Calculated properties

r2SCAN+rVV10 gives Li2Mg3Si2 (lithium magnesium silicide) (R3m, no. 160) a density of 1.87 g/cm³, an energy above competing phases of 7 meV/atom and a cohesive energy of 2.86 eV/atom.

r2SCAN meta-GGA gives SmMg2Si2 (samarium magnesium silicide) (P4/mmm, no. 123) a density of 4.11 g/cm³, an energy above competing phases of 17 meV/atom and a states at Fermi level of 0.30 per eV per atom.

r2SCAN meta-GGA gives yttrium monocarbide (C2/m, no. 12) a density of 4.62 g/cm³, an energy above competing phases of 106 meV/atom, a cohesive energy of 6.22 eV/atom and a states at Fermi level of 0.47 per eV per atom.

r2SCAN+rVV10 predicts that Ta7S12 (tantalum sulfide) (Pnnm, no. 58) has a density of 7.78 g/cm³, an energy above competing phases of 11 meV/atom, a cohesive energy of 6.27 eV/atom and a states at Fermi level of 0.33 per eV per atom.

r2SCAN meta-GGA predicts that Ba2CdSe3 (Pnma) has a density of 5.45 g/cm³, an energy above competing phases of -16 meV/atom and a cohesive energy of 3.98 eV/atom.

r2SCAN meta-GGA gives VFe3Ni12 (P4/mmm) a density of 8.82 g/cm³, an energy above competing phases of 15 meV/atom, a cohesive energy of 4.80 eV/atom and a states at Fermi level of 0.58 per eV per atom.

HSE06 hybrid DFT gives Ba4Bi3MgO12 (barium bismuth magnesium oxide) (Im-3m, no. 229) a density of 7.59 g/cm³ and an energy above competing phases of 22 meV/atom.

r2SCAN meta-GGA gives Pr2CuGa3 (P3m1) a density of 6.93 g/cm³, an energy above competing phases of 25 meV/atom and a states at Fermi level of 0.56 per eV per atom.

r2SCAN meta-GGA gives Ba3Ga4O9 (barium gallium oxide) (R-3m, no. 166) a density of 6.81 g/cm³, an energy above competing phases of 177 meV/atom and a cohesive energy of 5.04 eV/atom.

r2SCAN meta-GGA predicts that CaHfN2 (calcium hafnium nitride) (I4_1/amd, no. 141) has a density of 7.95 g/cm³, an energy above competing phases of 114 meV/atom and a cohesive energy of 6.21 eV/atom.

r2SCAN+rVV10 gives CdIn4As4Se (R3m, no. 160) a density of 5.60 g/cm³, an energy above competing phases of 8 meV/atom and a cohesive energy of 3.11 eV/atom.

r2SCAN meta-GGA predicts that Co20Al3B6 (Fm-3m) has a density of 7.83 g/cm³, an energy above competing phases of 34 meV/atom, a cohesive energy of 5.11 eV/atom and a states at Fermi level of 0.86 per eV per atom.